DFT results

According to PBEsol, Al2In4P3Sb3 [P3m1] has a ΔEf of -0.1 eV per atom. At the r²SCAN+D3(BJ) level, SnHf2SSe5 [P3m1] (ε_[11-20] = +0.8%, uniaxial) shows a strain averaged over the two transverse directions of -0.167 %. According to PBEsol, BaMoPO6 [P312] (remark: not the ground state) has a magnetic moment of 0.1 μ_B/atom. According to EAM (force field), Al2AuAg [P4mm] (remark: doubtful: it relaxed to a cell whose proportions differ from the given one's by over 8%) has a maximum zone-centre phonon frequency ω_max of the modelled cell of 234.4 cm-1. At the HSE06 level, Pb7Ge4Si [P3m1] shows a ΔEf of 0.3 eV per atom. According to rVV10, MoBr6 [R-3] (pressurized to 8 GPa) has an average volume per atom of 24 Å3/atom. At the PBEsol level, Hg2ZnSeTe2 [P3m1] (remark: without LO-TO splitting) shows an ω_max(Γ) of 184 cm-1. According to GFN1-xTB (tight binding), SnSi3 [Imm2] (ε_[001] = +1.6%, uniaxial) has a lowest zone-centre optic mode frequency (negative when imaginary) of 37.19 cm-1. At the LAK level, VSnS3Se [P3m1] (remark: doubtful: it includes the strain energy of another functional's geometry) shows a ΔEf of -0.6 eV per atom. At the HSE06+BSE level, AlLaLi2O4 [I-42m] ((110) plane strained biaxially by +0.8%) (remark: doubtful) shows a binding energy E_bind of the lowest momentum-direct exciton of 0.977 eV, a lowest dipole-allowed exciton energy of 5.865 eV and a RI at 589 nm (incl. excitons) of 1.964. According to PBEsol, Al5GaAs5Sb [P3m1] (remark: without LO-TO splitting) has an ω_max(Γ) of 377 cm-1. According to r²SCAN, ilmenite-type NaNbO3 [R-3] (-1% biaxial strain in the (0001) plane) has a strain-induced change in total energy of 2.392 meV/atom and a mean in-plane stress (negative in compression) of -3.028 GPa. At the PET-OMat-S (machine-learned potential) level, Sn2PtSrSi [I4mm] shows a lowest zone-centre optic mode frequency (negative when imaginary) of 74.53 cm-1. According to r²SCAN+D3(BJ)-ATM, AlTiO3 [R-3] ((0001) plane strained biaxially by +0.5%) has a magnetic moment of 0.2 μ_B/atom. According to HSE06, Zr4RuRh [P4/mmm] (remark: doubtful: it includes the strain energy of another functional's geometry) has a ΔEf of -0.6 eV per atom. According to PET-OMat-S (machine-learned potential), In7P5Sb2 [R3m] has a lowest zone-centre optic mode frequency (negative when imaginary) of 20.03 cm-1, a lattice thermal conductivity (κxx + κyy + κzz)/3 at room temperature of 6.971 W/mK, a κL (⊥ c, 300 K) of 7.780 W/mK, a c-axis κ_lat at room temperature of 5.352 W/mK and an average lattice thermal conductivity of the isotopically pure crystal at room temperature of 6.989 W/mK.